Relaxed structures from a DFT study of O on Sb's site at the Al core of the 90° Shockley partial in AlSb (F-43m)

They can include metastable forms and reference structures, such as a clean host or a free molecule. Learned potentials proposed many of the starting structures, and made any amorphous part.

The defect in the dipole's cell (Al288OSb287, net moment 1 μB), relaxed in r2SCAN:
576
Lattice="21.3824 -21.4636 0.0156 23.9224 21.4636 -0.0279 0 0 17.4789" pbc="T T T"
Sb 22.273 -18.337 0.012
Al 24.774 -17.431 0.011
Sb 17.078 -14.752 0.018
Sb 24.647 -14.755 0.009
Al 19.608 -13.854 0.017
Al 27.134 -13.814 0.009
Sb 11.963 -11.186 0.032
Sb 19.568 -11.173 0.019
Sb 27.096 -11.149 0.005
Al 14.503 -10.27 0.014
Al 22.094 -10.281 0.012
Sb 14.542 -7.579 0.006
Sb 22.127 -7.601 0.015
Sb 29.624 -7.603 0.002
Al 17.093 -6.691 0.02
Al 24.65 -6.699 0.008
Al 32.138 -6.747 0.023
Al 9.434 -6.608 0.025
Sb 32.199 -4.07 0.023
Sb 17.206 -4.014 0.026
Sb 24.774 -4.018 0.008
Sb 9.426 -3.909 0.021
Al 4.21 -3.121 0.02
Al 19.767 -3.132 0.014
Al 27.3 -3.111 -0.002
Sb 20.087 -0.465 0.032
Al 1.274 0.457 0.028
Al 22.628 0.454 0.004
Al 14.768 0.58 0.019
Sb 22.993 3.119 0.001
Sb 38.596 3.083 0.016
Al 18.016 4.009 -0.006
Al 25.535 4.037 0.001
Al 41.124 4.034 -0.006
Sb 33.324 6.646 0.04
Sb 18.155 6.68 0.002
Sb 25.677 6.714 0.003
Al 20.66 7.582 -0.001
Al 28.217 7.607 0.01
Al 35.872 7.57 0.008
Sb 13.224 10.271 -0.012
Sb 20.714 10.257 0.006
Sb 28.278 10.293 0.006
Al 15.727 11.126 0.031
Al 23.22 11.173 -0.001
Al 30.816 11.199 0.023
Sb 23.199 13.853 -0.004
Sb 30.825 13.895 0.005
Al 18.197 14.672 -0.007
Al 25.712 14.757 -0.005
Sb 25.612 17.436 -0.016
Al 20.566 18.312 -0.015
Al 11.987 -2.887 0.104
Sb 3.837 -0.451 0.092
Al 12.222 -0.277 0.057
Al 33.297 3.943 0.092
Sb 15.704 13.785 0.076
Al 34.723 -3.277 0.217
Sb 35.259 -0.667 0.737
Sb 37.908 -0.667 1.933
Sb 11.858 2.898 2.02
Sb 31.336 -0.499 2.129
Sb 16.188 -0.403 2.149
Al 26.436 0.465 2.112
Al 7.114 4.06 2.125
Al 14.219 4.051 2.135
Al 9.484 7.666 2.138
Sb 18.505 -18.326 2.195
Al 21.021 -17.423 2.196
Sb 20.883 -14.75 2.197
Sb 28.389 -14.734 2.167
Al 15.76 -13.897 2.205
Al 23.396 -13.856 2.191
Sb 15.754 -11.197 2.206
Sb 23.35 -11.181 2.192
Sb 30.829 -11.151 2.176
Al 33.354 -10.351 2.184
Al 18.293 -10.284 2.207
Al 25.857 -10.273 2.192
Al 10.694 -10.248 2.219
Sb 33.344 -7.703 2.189
Sb 18.332 -7.595 2.217
Sb 25.883 -7.6 2.19
Sb 10.716 -7.54 2.212
Al 13.279 -6.66 2.191
Al 20.874 -6.705 2.202
Al 28.394 -6.715 2.185
Sb 5.559 -3.969 2.204
Sb 13.342 -3.987 2.183
Sb 20.998 -4.024 2.209
Sb 28.491 -4.038 2.182
Al 38.271 -3.309 2.193
Al 31.004 -3.175 2.203
Al 15.918 -3.077 2.191
Al 23.539 -3.116 2.188
Al 8.107 -3.028 2.207
Sb 23.868 -0.447 2.174
Sb 8.007 -0.32 2.181
Al 18.781 0.432 2.182
Al 5.289 0.474 2.168
Al 42.825 0.474 2.154
Sb 4.654 3.108 2.165
Sb 19.218 3.092 2.179
Sb 26.81 3.127 2.172
Al 37.187 3.889 2.198
Al 21.741 4.007 2.18
Al 29.395 3.996 2.182
Sb 37.136 6.607 2.185
Sb 14.411 6.714 2.173
Sb 21.897 6.685 2.183
Sb 29.493 6.684 2.187
Al 16.919 7.563 2.185
Al 24.415 7.606 2.184
Al 32.052 7.556 2.233
Sb 16.963 10.23 2.206
Sb 24.482 10.288 2.185
Sb 32.089 10.262 2.206
Al 19.459 11.139 2.19
Al 27.007 11.197 2.186
Sb 19.436 13.813 2.191
Sb 27.006 13.884 2.18
Al 21.929 14.732 2.181
Al 29.537 14.803 2.185
Sb 21.822 17.408 2.169
Al 24.315 18.324 2.165
Sb 23.969 20.998 2.168
Al 35.84 -6.857 2.303
Sb 34.533 3.034 2.327
Sb 35.804 -4.205 2.431
Al 33.788 0.455 2.657
Sb 12.416 -0.405 3.788
Al 10.81 4.117 4.144
Al 38.925 0.453 4.237
Sb 27.569 -0.452 4.331
Sb 41.517 -0.465 4.275
Sb 3.912 -0.446 4.301
Al 1.347 0.461 4.322
Al 30.08 0.461 4.257
Sb 15.47 3.106 4.302
Sb 8.315 3.247 4.346
Al 41.12 4.024 4.345
Sb 10.724 6.773 4.299
Sb 25.605 17.43 4.348
Al 20.567 18.329 4.346
Sb 22.288 -18.342 4.371
Al 24.789 -17.44 4.365
Sb 17.075 -14.763 4.384
Sb 24.646 -14.768 4.37
Al 19.606 -13.864 4.38
Al 27.143 -13.867 4.358
Sb 11.961 -11.199 4.398
Sb 19.57 -11.185 4.383
Sb 27.084 -11.199 4.368
Al 14.497 -10.264 4.395
Al 22.095 -10.289 4.376
Al 29.582 -10.312 4.365
Sb 29.576 -7.66 4.371
Sb 14.523 -7.566 4.397
Sb 22.131 -7.611 4.378
Al 32.099 -6.89 4.374
Al 17.069 -6.656 4.397
Al 24.649 -6.701 4.372
Al 9.45 -6.587 4.399
Sb 32.094 -4.255 4.364
Sb 39.5 -4.106 4.405
Sb 17.154 -3.962 4.41
Sb 24.77 -4.026 4.367
Sb 9.471 -3.87 4.398
Al 4.198 -3.126 4.37
Al 19.734 -3.111 4.388
Al 27.291 -3.124 4.362
Al 12.109 -3.007 4.372
Sb 19.999 -0.439 4.402
Al 14.968 0.448 4.382
Al 22.595 0.451 4.363
Sb 22.988 3.114 4.359
Sb 30.651 3.092 4.393
Sb 38.573 3.11 4.363
Al 17.986 3.987 4.357
Al 25.536 4.024 4.354
Sb 33.317 6.633 4.446
Sb 18.14 6.664 4.371
Sb 25.678 6.706 4.362
Al 13.216 7.634 4.35
Al 20.648 7.569 4.366
Al 28.219 7.603 4.366
Al 35.87 7.554 4.38
Sb 20.708 10.245 4.369
Sb 13.213 10.284 4.369
Sb 28.282 10.294 4.367
Al 15.731 11.101 4.398
Al 23.213 11.167 4.369
Al 30.82 11.205 4.38
Sb 15.721 13.752 4.445
Sb 23.195 13.846 4.364
Sb 30.835 13.908 4.369
Al 18.195 14.686 4.385
Al 25.708 14.752 4.36
Al 33.282 3.928 4.512
Al 34.515 -3.303 4.608
Al 8.941 0.659 4.559
Sb 34.006 -0.682 5.146
Al 11.365 0.626 5.994
Sb 31.343 -0.668 6.309
Sb 11.886 3.211 6.413
Sb 30.835 -11.179 6.542
Al 25.845 -10.291 6.548
Al 30.957 -3.299 6.537
Sb 37.914 -0.514 6.471
Sb 23.862 -0.448 6.535
Al 4.998 0.455 6.548
Al 26.402 0.48 6.526
Al 42.826 0.458 6.453
Sb 4.631 3.122 6.542
Sb 19.213 3.095 6.545
Sb 26.787 3.139 6.547
Al 14.392 4.045 6.522
Al 21.744 4.001 6.543
Al 29.356 4.026 6.55
Al 7.1 4.074 6.547
Sb 14.427 6.713 6.532
Sb 21.896 6.682 6.549
Al 9.49 7.624 6.494
Al 24.416 7.592 6.548
Sb 26.978 13.853 6.547
Al 21.938 14.745 6.546
Al 29.504 14.751 6.55
Sb 21.832 17.426 6.532
Al 24.328 18.338 6.531
Sb 24.023 21.018 6.48
Sb 18.484 -18.341 6.556
Al 21.008 -17.442 6.554
Sb 20.874 -14.766 6.563
Sb 28.376 -14.726 6.558
Al 15.805 -13.856 6.575
Al 23.389 -13.872 6.556
Sb 15.778 -11.171 6.575
Sb 23.339 -11.196 6.561
Al 10.695 -10.257 6.584
Al 18.312 -10.273 6.566
Al 33.346 -10.332 6.57
Sb 33.34 -7.68 6.583
Sb 18.349 -7.591 6.562
Sb 25.864 -7.621 6.556
Sb 10.707 -7.548 6.586
Al 35.847 -6.853 6.638
Al 28.374 -6.75 6.556
Al 20.887 -6.702 6.56
Al 13.256 -6.625 6.585
Sb 28.441 -4.087 6.555
Sb 5.488 -4.033 6.563
Sb 21.012 -4.025 6.553
Sb 13.3 -3.923 6.603
Al 38.235 -3.197 6.566
Al 8.013 -3.108 6.558
Al 23.55 -3.116 6.551
Al 15.891 -3.036 6.615
Sb 7.521 -0.454 6.564
Al 18.701 0.445 6.599
Al 37.284 4.01 6.584
Sb 29.478 6.706 6.559
Sb 37.195 6.694 6.563
Al 16.933 7.575 6.561
Al 32.033 7.585 6.601
Sb 16.968 10.238 6.583
Sb 24.474 10.273 6.552
Sb 32.08 10.281 6.574
Al 19.47 11.131 6.556
Al 26.997 11.171 6.553
Sb 19.454 13.799 6.554
Sb 35.817 -4.199 6.718
Sb 16.051 -0.351 6.728
Sb 34.74 3.084 6.702
Al 35.48 0.5 7.022
Sb 11.169 -0.448 8.46
Sb 27.731 -0.446 8.648
Al 39.179 0.441 8.599
Al 30.332 0.458 8.608
Al 10.745 4.111 8.638
Sb 22.266 -18.345 8.742
Al 24.762 -17.438 8.738
Sb 24.644 -14.761 8.741
Al 27.128 -13.815 8.724
Sb 27.095 -11.15 8.733
Al 22.096 -10.283 8.746
Al 29.606 -10.274 8.722
Sb 22.129 -7.603 8.747
Sb 29.625 -7.606 8.739
Al 17.092 -6.693 8.749
Al 24.65 -6.697 8.74
Sb 39.496 -4.13 8.724
Sb 17.21 -4.014 8.74
Sb 24.775 -4.016 8.738
Al 11.815 -3.063 8.698
Al 19.773 -3.127 8.742
Al 27.3 -3.108 8.733
Sb 20.089 -0.46 8.707
Sb 41.695 -0.469 8.676
Al 1.295 0.451 8.739
Al 22.63 0.456 8.708
Sb 8.306 3.122 8.718
Sb 22.993 3.119 8.729
Sb 30.681 3.114 8.709
Sb 15.598 3.244 8.745
Al 25.534 4.033 8.733
Al 41.129 4.028 8.731
Al 18.093 4.066 8.744
Sb 18.187 6.725 8.747
Sb 25.671 6.708 8.739
Sb 10.712 6.765 8.683
Al 13.219 7.608 8.716
Al 20.688 7.607 8.74
Al 28.211 7.594 8.747
Al 35.871 7.568 8.749
Sb 13.216 10.259 8.726
Sb 20.725 10.276 8.746
Sb 28.262 10.276 8.745
Al 23.229 11.183 8.738
Sb 23.2 13.86 8.734
Sb 30.778 13.853 8.747
Al 18.197 14.671 8.731
Al 25.712 14.758 8.734
Sb 25.606 17.436 8.723
Al 20.571 18.312 8.721
Sb 17.081 -14.758 8.76
Al 19.611 -13.859 8.752
Sb 11.961 -11.187 8.774
Sb 19.57 -11.178 8.752
Al 14.5 -10.268 8.761
Sb 14.538 -7.573 8.751
Al 9.381 -6.685 8.773
Al 32.139 -6.749 8.759
Sb 32.2 -4.071 8.761
Sb 9.292 -4.005 8.778
Al 4.201 -3.127 8.759
Sb 3.865 -0.451 8.786
Al 8.671 0.44 8.793
Sb 38.599 3.08 8.754
Al 33.295 3.942 8.83
Sb 33.322 6.645 8.779
Al 15.723 11.12 8.768
Al 30.798 11.167 8.762
Sb 15.702 13.781 8.814
Al 34.725 -3.278 8.955
Al 15.023 0.661 9.105
Sb 35.262 -0.667 9.479
Al 12.706 0.679 10.341
Sb 37.914 -0.667 10.67
Sb 13.325 -3.875 10.849
Al 26.444 0.467 10.839
Sb 11.921 3.21 10.823
Sb 18.506 -18.331 10.934
Al 21.02 -17.426 10.933
Sb 20.883 -14.753 10.933
Sb 28.363 -14.707 10.897
Al 15.761 -13.897 10.945
Al 23.395 -13.857 10.926
Sb 15.755 -11.194 10.947
Sb 23.349 -11.181 10.928
Sb 30.828 -11.161 10.904
Al 18.297 -10.288 10.94
Al 25.855 -10.269 10.921
Al 33.349 -10.35 10.92
Sb 33.343 -7.702 10.927
Sb 18.337 -7.6 10.943
Sb 25.881 -7.596 10.924
Al 20.878 -6.707 10.934
Al 28.393 -6.712 10.919
Al 13.268 -6.59 10.904
Sb 21.007 -4.026 10.933
Sb 28.489 -4.035 10.919
Al 38.273 -3.31 10.931
Al 31.002 -3.174 10.939
Al 15.973 -3.084 10.921
Al 23.548 -3.114 10.92
Sb 31.33 -0.497 10.865
Sb 23.882 -0.445 10.885
Al 42.839 0.47 10.887
Sb 4.606 3.111 10.911
Sb 19.274 3.11 10.927
Sb 26.813 3.131 10.908
Al 37.189 3.888 10.936
Al 21.783 4.021 10.926
Al 29.397 3.998 10.92
Al 7.051 4.098 10.856
Al 14.374 4.162 10.902
Sb 37.137 6.606 10.925
Sb 21.915 6.697 10.925
Sb 29.495 6.686 10.926
Sb 14.448 6.802 10.926
Al 16.962 7.609 10.933
Al 24.429 7.61 10.927
Al 9.471 7.652 10.857
Sb 16.978 10.266 10.949
Sb 24.482 10.289 10.926
Sb 32.092 10.266 10.947
Al 19.475 11.16 10.931
Al 27.005 11.189 10.929
Sb 19.443 13.829 10.931
Sb 26.99 13.872 10.924
Al 21.936 14.741 10.922
Al 29.516 14.778 10.935
Sb 21.826 17.416 10.91
Al 24.319 18.328 10.908
Sb 23.992 21.004 10.898
Al 10.699 -10.241 10.963
Sb 10.718 -7.528 10.956
Al 35.84 -6.858 11.041
Sb 5.513 -4.001 10.956
Al 8.041 -3.055 11
Sb 16.514 -0.463 10.996
Al 19.009 0.436 10.957
Al 5.132 0.46 10.983
Al 32.054 7.559 10.974
Sb 7.725 -0.375 11.137
Sb 34.532 3.035 11.066
Sb 35.805 -4.206 11.169
Al 33.784 0.455 11.394
Sb 12.665 -0.349 12.942
Sb 41.525 -0.462 13.012
Al 30.076 0.462 12.996
Al 38.931 0.453 12.973
Al 10.708 4.163 13.01
Sb 10.711 6.812 13.035
Sb 22.27 -18.339 13.12
Al 24.766 -17.432 13.118
Sb 17.078 -14.763 13.122
Sb 24.636 -14.761 13.113
Al 19.609 -13.863 13.119
Al 27.126 -13.844 13.096
Sb 11.965 -11.192 13.14
Sb 19.572 -11.183 13.121
Sb 27.077 -11.181 13.104
Al 22.097 -10.287 13.114
Al 29.581 -10.311 13.095
Al 14.492 -10.234 13.123
Sb 29.575 -7.659 13.105
Sb 22.13 -7.608 13.116
Sb 14.515 -7.523 13.115
Al 32.098 -6.888 13.112
Al 17.082 -6.677 13.13
Al 24.649 -6.7 13.11
Al 9.465 -6.556 13.145
Sb 32.092 -4.252 13.102
Sb 39.501 -4.102 13.146
Sb 17.186 -3.995 13.138
Sb 24.768 -4.023 13.107
Sb 9.503 -3.827 13.148
Al 4.182 -3.132 13.135
Al 19.765 -3.12 13.122
Al 27.29 -3.121 13.101
Al 12.175 -2.988 13.108
Sb 3.838 -0.456 13.129
Sb 27.562 -0.448 13.071
Al 1.3 0.46 13.101
Al 22.7 0.452 13.119
Sb 15.533 3.1 13.054
Sb 23.018 3.122 13.11
Sb 30.651 3.094 13.133
Sb 38.575 3.11 13.102
Sb 8.218 3.29 13.071
Al 18.032 4 13.101
Al 25.557 4.033 13.1
Al 41.122 4.023 13.084
Sb 18.161 6.677 13.114
Sb 25.691 6.714 13.107
Al 20.666 7.578 13.108
Al 28.23 7.612 13.108
Al 35.873 7.559 13.12
Al 13.211 7.66 13.102
Sb 13.209 10.306 13.111
Sb 20.715 10.252 13.11
Sb 28.291 10.302 13.11
Al 15.733 11.111 13.142
Al 23.218 11.169 13.111
Al 30.83 11.218 13.122
Sb 23.193 13.847 13.107
Sb 30.849 13.923 13.113
Al 18.197 14.691 13.127
Al 25.704 14.748 13.108
Sb 25.593 17.424 13.098
Al 20.568 18.332 13.088
Sb 20.155 -0.46 13.171
Al 15.237 0.407 13.155
Sb 33.319 6.637 13.187
Sb 15.722 13.76 13.187
Al 34.514 -3.302 13.346
Al 33.282 3.931 13.252
Al 8.803 0.71 13.412
Sb 34.002 -0.681 13.883
Al 10.995 0.829 14.791
Sb 31.339 -0.668 15.049
Sb 37.914 -0.512 15.208
Al 42.807 0.459 15.207
Sb 11.884 3.301 15.206
Al 14.397 4.068 15.237
Al 9.481 7.652 15.24
Sb 18.48 -18.338 15.302
Al 21.003 -17.435 15.306
Sb 20.872 -14.76 15.308
Sb 28.361 -14.678 15.298
Al 23.387 -13.866 15.303
Al 15.805 -13.848 15.308
Sb 15.776 -11.16 15.301
Sb 23.338 -11.19 15.304
Sb 30.832 -11.156 15.281
Al 18.314 -10.273 15.307
Al 25.845 -10.288 15.295
Al 33.345 -10.319 15.316
Al 10.703 -10.239 15.324
Sb 33.339 -7.67 15.324
Sb 18.349 -7.594 15.309
Sb 25.862 -7.618 15.299
Sb 10.73 -7.526 15.322
Al 28.374 -6.751 15.295
Al 20.888 -6.705 15.304
Al 13.274 -6.585 15.326
Sb 28.439 -4.087 15.295
Sb 5.513 -4.024 15.309
Sb 21.015 -4.029 15.304
Al 30.955 -3.3 15.276
Al 38.234 -3.193 15.307
Al 8.04 -3.077 15.322
Al 15.938 -3.066 15.337
Al 23.555 -3.118 15.298
Sb 23.892 -0.451 15.317
Al 18.85 0.439 15.338
Al 26.422 0.481 15.286
Sb 4.62 3.132 15.29
Sb 19.237 3.101 15.295
Sb 26.796 3.143 15.297
Al 21.761 4.01 15.29
Al 29.363 4.031 15.294
Al 37.285 4.012 15.322
Al 7.069 4.136 15.282
Sb 14.431 6.732 15.266
Sb 21.905 6.688 15.294
Sb 29.485 6.713 15.303
Sb 37.197 6.695 15.301
Al 16.936 7.582 15.298
Al 24.424 7.598 15.292
Al 32.038 7.595 15.343
Sb 16.971 10.244 15.324
Sb 24.48 10.278 15.294
Sb 32.09 10.294 15.316
Al 19.472 11.133 15.297
Al 27.004 11.178 15.295
Sb 19.453 13.8 15.296
Sb 26.988 13.859 15.29
Al 21.936 14.744 15.29
Al 29.515 14.762 15.295
Sb 21.826 17.424 15.276
Al 24.32 18.337 15.28
Sb 23.992 21.015 15.252
Al 35.848 -6.847 15.38
Sb 13.328 -3.88 15.377
Sb 7.461 -0.452 15.404
Sb 16.275 -0.404 15.444
Al 4.963 0.463 15.36
Sb 34.741 3.085 15.441
Sb 35.817 -4.194 15.457
Al 35.479 0.5 15.758
O 10.745 0.332 16.613
Al 39.169 0.443 17.343
Al 9.041 0.6 17.266
Sb 41.679 -0.47 17.426
Sb 27.739 -0.449 17.405
Al 30.337 0.457 17.355
Sb 8.344 3.2 17.405
Sb 10.715 6.826 17.43
Al 29.605 -10.269 17.47
Sb 39.493 -4.129 17.465
Sb 30.684 3.113 17.452
Sb 15.505 3.171 17.464
Al 10.791 4.188 17.467
Al 13.227 7.622 17.46
